{"formula": "AgSnAs", "sg": "P42/mmc", "case": "on the lattice of AgPbAs", "xc": "PBEsol", "density of states within about 0.2 eV of the Fermi level [states/eV per atom]": 0.311}
{"formula": "MnFe2CoB2", "sg": "Cm", "case": "-1.6% biaxial strain in the (001) plane", "xc": "PBE", "density of states within about 0.2 eV of the Fermi level [states/eV per atom]": 0.718, "spin polarisation near the Fermi level [%]": -4.30, "largest spin moment on one atom [μB]": 1.795, "energy relative to the unstrained cell [meV/atom]": 7.104, "mean in-plane stress, positive in tension [GPa]": -8.303}
{"formula": "TlInBi2", "sg": "P4/mmm", "xc": "LDA", "density of states within about 0.2 eV of the Fermi level [states/eV per atom]": 0.502, "mean Fermi velocity [10⁵ m/s]": 9.328}
{"formula": "TaWSe4", "case": "sheet, +2% uniaxial strain in its plane, at right angles to a shortest lattice vector", "xc": "PBEsol", "density of states within about 0.2 eV of the Fermi level [states/eV per atom]": 0.527}
{"formula": "Pd2Si", "sg": "P63/mmc", "xc": "r2SCAN+rVV10", "density of states within about 0.2 eV of the Fermi level [states/eV per atom]": 0.430}
{"formula": "Fe2PtPd", "sg": "Cmmm", "xc": "PBEsol", "density of states within about 0.2 eV of the Fermi level [states/eV per atom]": 0.643, "mean Fermi velocity [10⁵ m/s]": 4.407, "spin polarisation near the Fermi level [%]": -44.71, "largest spin moment on one atom [μB]": 2.844}
{"formula": "Pd2InSb", "sg": "Pmma", "xc": "r2SCAN", "density of states within about 0.2 eV of the Fermi level [states/eV per atom]": 0.328}
{"formula": "SrCdO2", "sg": "P4/mmm", "xc": "PBE", "remark": "doubtful", "density of states within about 0.2 eV of the Fermi level [states/eV per atom]": 0.014}
{"formula": "AlB3N3As", "sg": "Pmm2", "xc": "PBE+D3(BJ)", "remark": "doubtful", "density of states within about 0.2 eV of the Fermi level [states/eV per atom]": 0.106}
{"formula": "GeTa2C2Sn", "sg": "P3m1", "xc": "r2SCAN", "density of states within about 0.2 eV of the Fermi level [states/eV per atom]": 0.474}
{"formula": "HgScF4", "sg": "R-3m", "xc": "r2SCAN", "density of states within about 0.2 eV of the Fermi level [states/eV per atom]": 0.150}
{"formula": "rock salt InSb", "case": "-0.5% uniaxial strain along [111]", "xc": "r2SCAN", "remark": "doubtful: the k-mesh, or the interpolation on it, may be too coarse", "density of states within about 0.2 eV of the Fermi level [states/eV per atom]": 0.606, "mean Fermi velocity [10⁵ m/s]": 9.816}
{"formula": "1T-WS2", "sg": "P-3m1", "case": "at 0.5 GPa", "xc": "GFN1-xTB (tight binding)", "density of states within about 0.2 eV of the Fermi level [states/eV per atom]": 0.370, "mean Fermi velocity [10⁵ m/s]": 4.453, "enthalpy relative to the R3m structure [meV/atom]": 261.0}
{"formula": "SrFePbBi", "sg": "I4/mmm", "xc": "PW91", "remark": "not the ground state", "density of states within about 0.2 eV of the Fermi level [states/eV per atom]": 1.042, "spin polarisation near the Fermi level [%]": -32.61, "largest spin moment on one atom [μB]": 2.578}
{"formula": "AgNiAsBr", "sg": "R3m", "case": "at 4.5 GPa", "xc": "PW91", "density of states within about 0.2 eV of the Fermi level [states/eV per atom]": 0.623, "mean Fermi velocity [10⁵ m/s]": 3.405}
{"formula": "PbCdSe2", "sg": "P-6m2", "xc": "r2SCAN+rVV10", "density of states within about 0.2 eV of the Fermi level [states/eV per atom]": 0.302}
{"formula": "ZrAgTeSe", "sg": "R3m", "xc": "PBEsol", "density of states within about 0.2 eV of the Fermi level [states/eV per atom]": 0.584, "mean Fermi velocity [10⁵ m/s]": 3.961}
{"formula": "T-La2CuO4", "sg": "I4/mmm", "xc": "AM05", "density of states within about 0.2 eV of the Fermi level [states/eV per atom]": 0.178}
{"formula": "alpha-NiS", "sg": "P63/mmc", "case": "+2.4% biaxial strain in the (11-20) plane, other dimensions held", "xc": "r2SCAN", "density of states within about 0.2 eV of the Fermi level [states/eV per atom]": 0.623}
{"formula": "TaNbN2", "sg": "C2/m", "xc": "PBE", "density of states within about 0.2 eV of the Fermi level [states/eV per atom]": 0.362}
{"formula": "RuCoSi2", "sg": "P21", "case": "-3% biaxial strain in the (001) plane", "xc": "r2SCAN", "density of states within about 0.2 eV of the Fermi level [states/eV per atom]": 0.660}
{"formula": "MnCoPtNi", "sg": "Pmmm", "case": "+4.5% biaxial strain in the (001) plane", "xc": "r2SCAN", "density of states within about 0.2 eV of the Fermi level [states/eV per atom]": 0.532, "mean Fermi velocity [10⁵ m/s]": 4.945, "spin polarisation near the Fermi level [%]": -34.28, "largest spin moment on one atom [μB]": 3.860}
{"formula": "HfSnSe4", "sg": "Cmmm", "xc": "PBE", "density of states within about 0.2 eV of the Fermi level [states/eV per atom]": 0.207}
{"formula": "MnFeCo6", "sg": "P4/mmm", "xc": "LDA", "density of states within about 0.2 eV of the Fermi level [states/eV per atom]": 1.551, "spin polarisation near the Fermi level [%]": 27.01, "largest spin moment on one atom [μB]": 1.968}
{"formula": "TiSSe", "sg": "P-3m1", "case": "+1% uniaxial strain along [1-100]", "xc": "GFN1-xTB (tight binding)", "remark": "doubtful: it relaxed to a cell whose proportions differ from the given one's by over 8%", "density of states within about 0.2 eV of the Fermi level [states/eV per atom]": 0.616, "energy relative to the unstrained cell [meV/atom]": 0.688, "uniaxial stress, positive in tension [GPa]": 0.851}
{"formula": "TaWMo2P4", "sg": "Pmm2", "case": "+1.6% biaxial strain in the (001) plane, other dimensions held", "xc": "revPBE+SOC", "density of states within about 0.2 eV of the Fermi level [states/eV per atom]": 0.394}
{"formula": "TiAl3-type VPt3", "xc": "PBE", "remark": "not the ground state", "density of states within about 0.2 eV of the Fermi level [states/eV per atom]": 0.932, "mean Fermi velocity [10⁵ m/s]": 3.016, "spin polarisation near the Fermi level [%]": 32.60, "largest spin moment on one atom [μB]": 0.705, "Drude plasma energy (mean over directions) [eV]": 4.477, "Drude plasma energy (in the basal plane) [eV]": 4.473, "experiment": "VPt3 (phase not stated): ordered moment = 1 μB (for V, 1.7 K, atomically ordered)"}
{"formula": "TaWRu2", "sg": "Pmmm", "case": "at 20 GPa", "xc": "r2SCAN", "density of states within about 0.2 eV of the Fermi level [states/eV per atom]": 0.958, "mean Fermi velocity [10⁵ m/s]": 4.712}
{"formula": "InBP2", "sg": "P-3m1", "case": "on the lattice of ScBP2", "xc": "PBEsol", "density of states within about 0.2 eV of the Fermi level [states/eV per atom]": 0.350}
{"formula": "Li3Pb", "sg": "Fm-3m", "xc": "WC", "density of states within about 0.2 eV of the Fermi level [states/eV per atom]": 0.327, "mean Fermi velocity [10⁵ m/s]": 8.252}
{"formula": "B2 WMo", "sg": "Pm-3m", "xc": "rSCAN", "density of states within about 0.2 eV of the Fermi level [states/eV per atom]": 0.498, "mean Fermi velocity [10⁵ m/s]": 6.549}
{"formula": "Ge2S2TeSe", "case": "sheet, -1.6% biaxial strain in its plane", "xc": "revPBE", "density of states within about 0.2 eV of the Fermi level [states/eV per atom]": 0.318}